compound  symmetry  case  theory  result
β-Si3N4  P63/m, No. 176  C_{N}-Mg_{Si} associate, charge 0, spin 1/2, on the N site with 3 Si at a mean 1.73 Å, about C1 symmetry, nucleus: Si with 3 N at 1.71 to 1.73 Å and 1 C at 1.91 Å, 1.91 Å from the atom with the most spin, the higher in isotropic coupling's size of 2 such  DD-PBE0 on HSE06 geometries  site spin magnetisation (Voronoi-cell integration) 0.002 electrons
wurtzite AlN  P63mc, No. 186  Si_{Al}-Zr_{Al} associate, charge 0, spin 1, about C1 symmetry, nucleus: Al with 4 N at 1.84 to 1.91 Å, 3.19 Å from the atom with the most spin  HSE06 hybrid DFT  site spin magnetisation (Voronoi-cell integration) 0.010 electrons; spin-up minus spin-down s occupation in the atom's PAW sphere 0.001 electrons; integrated p spin density inside the atomic PAW sphere 0.002 electrons; d contribution to the site's PAW-sphere spin magnetisation 0.001 electrons